Simulation summary

Ag<sub>24</sub>Al<sub>6</sub>F<sub>48</sub>GdIn (P-1, no. 2) was studied in DFT (r2SCAN) (remark: the magnetic order is undecided), where its net spin moment equals 0.09 μB/atom.

Hg2CdZnS4 (I-42m) was studied in r²SCAN+rVV10, where its net spin moment equals 0.00 μB/atom.

Ta8N13 (Pm) was studied in DFT (r2SCAN), where its net spin moment equals 0.00 μB/atom.

Hf<sub>2</sub>In<sub>2</sub>Pt<sub>3</sub> (I4/mmm, no. 139) was studied in DFT (r2SCAN), where its net spin moment equals 0.00 μB/atom.

Cd<sub>2</sub>InMg<sub>5</sub>Te<sub>8</sub>Tl (P2<sub>1</sub>/m, no. 11) was studied in DFT (r2SCAN), where its net spin moment equals 0.00 μB/atom.

Cu<sub>3</sub>Mn<sub>2</sub>O<sub>6</sub>Ta (C2/m, no. 12) was studied in hybrid DFT (HSE06), where its net spin moment equals 0.00 μB/atom.

AgAl<sub>12</sub> (R-3, no. 148) was studied in DFT (r2SCAN), where its net spin moment equals 0.00 μB/atom.

Within DFT (r2SCAN), Ca5V4O15 (P1) is found to have a net spin moment of 0.00 μB/atom.

As<sub>7</sub>Cu<sub>4</sub>O<sub>24</sub>Te (Pmm2, no. 25) was studied in DFT (r2SCAN) (remark: the magnetic order is undecided), where its net spin moment equals 0.10 μB/atom.

Sc<sub>2</sub>SeTe<sub>2</sub> (Fddd, no. 70) was studied in DFT (r2SCAN), where its net spin moment equals 0.00 μB/atom.

Within DFT (r2SCAN), BaF<sub>4</sub>Sr (P4/mmm, no. 123) is found to have a net spin moment of 0.00 μB/atom.

Within DFT (r2SCAN), As<sub>4</sub>Ge<sub>3</sub>Pt<sub>7</sub>Ti<sub>6</sub> (R3, no. 146) is found to have a net spin moment of 0.00 μB/atom.